First-principles data

Q: What does DFT (r2SCAN) give for Eu3Cu2Zn2P4 (P-3m1)?
A: The reflectance (λ = 450 nm) is 41 %, the reflectance (λ = 550 nm) is 40 %, the reflectance (λ = 633 nm) is 37 % and the reflectance (λ = 650 nm) is 36 %.

Task: estimate the DFT (r2SCAN) result for La6Rh2In (C2/m).
Answer: mean atomic volume 29.7 Å³ per atom

Task: estimate the DFT (r2SCAN) result for monoclinic Mg₂Ni₂Ga (C2/c).
Answer: d_NN(Ni–Ga) 2.32 Å and d_NN(Mg–Ni) 2.70 Å

Q: What does DFT (r2SCAN) give for orthorhombic RuRh₂Pt₂ (Immm)?
A: The 4d orbital population per Ru atom (occupied states) is 7.1, the DOS-weighted average of E − E_F over occupied Ru 4d states is -3.11 eV, the 4d orbital population per Rh atom (occupied states) is 8.1, the DOS-weighted average of E − E_F over occupied Rh 4d states is -3.12 eV, the 5d orbital population per Pt atom (occupied states) is 8.9 and the DOS-weighted average of E − E_F over occupied Pt 5d states is -3.77 eV.

Q: What does DFT (r2SCAN) give for orthorhombic Ce₃Zn₁₁ (Immm)?
A: The 5d orbital population per Ce atom (occupied states) is 3.2, the DOS-weighted average of E − E_F over occupied Ce 5d states is -2.17 eV, the 4f orbital population per Ce atom (occupied states) is 1.2, the DOS-weighted average of E − E_F over occupied Ce 4f states is -0.36 eV, the 3d orbital population per Zn atom (occupied states) is 9.9 and the DOS-weighted average of E − E_F over occupied Zn 3d states is -7.42 eV.

Task: estimate the r2SCAN+U+rVV10 result for rhombohedral Rb₃Na₃MnBr₈ (R3̄m).
Answer: electron DOS mass m_de 0.25 mₑ, N_C (300 K) 3.1e+18 per cm³, separation between the lowest conduction band and the next one of the same spin 1.25 eV, E_CBM(opposite spin) − E_CBM 0.30 eV, m_h* 6.2 mₑ and hole density-of-states effective mass 7.7 mₑ

Task: estimate the DFT (r2SCAN) result for cubic YBe₁₃ (Fm3̄c).
Answer: real part of the dielectric function at 633 nm 3.9 and absorptive part ε_2 of the complex permittivity for 633 nm light 17

Q: What does DFT (r2SCAN) give for monoclinic Na₃CrPu₂Se₆ (C2/m)?
A: The hull distance is 44 meV per atom, the cohesive energy is 3.89 eV/atom, the mass per unit volume is 5.99 g/cm^3 and the E_form (SOC) is -1.510 eV/atom.

Task: estimate the r2SCAN+rVV10 result for monoclinic Sr₃Pd₄Bi₂ (C2/m).
Answer: mean atomic volume 25.6 Å³ per atom

Task: estimate the DFT (r2SCAN) result for tetragonal LaAu₄Sn₆ (I4̄2m).
Answer: real part of the dielectric function at 633 nm -9.1 and absorptive part ε_2 of the complex permittivity for 633 nm light 29

Q: What does r2SCAN+rVV10 shifted to the HSE06 gap give for monoclinic C₈H₆Mn₂O₆S₃ (P2₁/m)?
A: The direct-transition absorption onset at α = 1 × 10⁴ cm⁻¹ is 3.78 eV, the calculated absorption onset energy minus bandgap is 0.07 eV, the direct-transition absorption onset at α = 10 × 10⁴ cm⁻¹ is 4.45 eV, the direct optical absorption coefficient α at λ = 589 nm is 0.00 per μm and the limiting efficiency of a 0.5-micrometre-thick solar cell based on the direct absorption spectrum is 0.3 %.

Task: estimate the r2SCAN+rVV10 result for monoclinic Tl₂PbHg₂Se₄ (C2/m).
Answer: d_NN(Hg–Se) 2.61 Å, d_NN(Pb–Se) 3.07 Å and d_NN(Tl–Se) 3.36 Å